First-principles data

cubic Sc₂O₃, pair made of Al at the Sc position and F at the O position, charge +1, on the Sc site with 6 O at 2.12 Å, atom: Sc with 5 O at 2.03 to 2.16 Å and 1 F at 2.27 Å, 2.3 Å from the defect
functional: PBEsol ΔSCF on r²SCAN geometries
remark: such values missed their lab check, which had only other elements
core-level Sc 2p binding-energy shift (relative to the same site in the perfect crystal): 0.43 eV
core-level Sc 2p binding-energy shift (relative to the mean over Sc's sites in the perfect crystal): 0.40 eV

monoclinic ZrO2 in P21/c, Sc on Zr's site next to Sc on Zr's site, charge 0, atom: Sc with 7 O at 2.08 to 2.25 Å, part of the defect
functional: PBEsol ΔSCF on r²SCAN geometries
remark: such values missed their lab check, which had only other elements
core-level Sc 2p binding-energy shift (relative to Sc on Zr's site at charge -1): 0.15 eV

monoclinic HfO₂ in P2₁/c, monoclinic, pair made of Sc at the Hf position and H at an interstitial site, charge 0, atom: Sc with 7 O at 2.10 to 2.21 Å and 1 H at 2.23 Å, part of the defect
functional: HSE06 ΔSCF on r²SCAN geometries
remark: such values missed their lab check, which had only other elements
core-level Sc 2p binding-energy shift (relative to Sc on Hf's site at charge -1): 0.35 eV

4H-SiC, pair made of Sc at the Si position and F at an interstitial site, 4H polytype, charge -2, on the Si site with 4 C at 1.88 to 1.89 Å, atom: Sc with 4 C at 2.13 to 2.18 Å and 1 F at 2.21 Å, part of the defect
functional: PBEsol ΔSCF on r²SCAN geometries
remark: such values missed their lab check, which had only other elements
core-level Sc 2p binding-energy shift (relative to Sc on Si's site at charge -1): -0.37 eV